## magnesium hafnate (space group Cmcm)
r²SCAN+D3(BJ) results
heat of formation: -3.31 eV/atom

## half-Heusler HfRhSb
SevenNet-l3i5+D3(BJ) (machine-learned potential) results
heat of formation: -0.95 eV/atom

## Al2Ga4PAs5 (space group Pmm2)
r²SCAN+rVV10 results
remark: doubtful: it includes the strain energy of another functional's geometry
heat of formation: -0.50 eV/atom

## CoPtSi4 (space group P4/mmm)
SevenNet-0 (machine-learned potential) results
heat of formation: -0.45 eV/atom

## AgSn2Sb (space group R-3m)
DFT (r2SCAN) results
heat of formation: 0.13 eV/atom

## Au2Sn (space group I4/mcm)
SCAN results
remark: doubtful: it includes the strain energy of another functional's geometry
heat of formation: -0.07 eV/atom

## MgZn4S4Se (space group R3m)
PET-OMAD-S+D3(BJ) (machine-learned potential) results
heat of formation: -0.93 eV/atom

## BaRhZn2 (space group R-3m)
DFT (r2SCAN) results
heat of formation: -0.37 eV/atom

## Sc4YN5 (space group I4/m)
GAM results
heat of formation: -1.21 eV/atom

## IrRh2Pt (space group I-4m2)
DFT (PBEsol) results
heat of formation: 0.00 eV/atom

## ordered Ga0.8Al0.2As (space group R3m)
DFT (r2SCAN) results
heat of formation: -0.49 eV/atom

## SnHgS2 (space group R-3m)
DFT (r2SCAN) results
heat of formation: -0.36 eV/atom

## Cs2TeF4Br2 (space group I4/mmm)
DFT (PBEsol) results
heat of formation: -2.08 eV/atom

## Ca3PdAl3Ge2 (space group P-62m)
DFT (PBEsol) results
heat of formation: -0.68 eV/atom

## IrRuPt2O8 (space group Immm)
DFT (PBEsol) results
remark: doubtful
heat of formation: -0.77 eV/atom

## TiNbSb (space group I4mm)
r²SCAN+SOC results
heat of formation: -0.38 eV/atom

## NaAg2InCl6 (space group R3)
PET-OMat-S (machine-learned potential) results
heat of formation: -1.15 eV/atom

## AgZr3 (space group P-6m2)
DFT (PBEsol) results
heat of formation: 0.04 eV/atom

## HgIn4Sb4S (space group R3m)
hybrid DFT (HSE06) results
heat of formation: -0.23 eV/atom

## CuAu2PdIn (space group P3m1)
DFT-LDA results
heat of formation: 0.02 eV/atom

## SrZnPd2Ga (space group I-4m2)
rVV10 results
heat of formation: -0.61 eV/atom

## P4Te3 (space group R-3m)
PET-OMAD-S (machine-learned potential) results
heat of formation: 0.16 eV/atom

## GeBi2Te4 (space group R3m)
r²SCAN+rVV10+SOC results
heat of formation: -0.13 eV/atom
experimental value: GeBi2Te4 (R-3m): formation enthalpy -114 kJ/mol

## ordered HfIn0.5Ga0.5 (space group P4/mmm)
hybrid DFT (HSE06) results
heat of formation: -0.35 eV/atom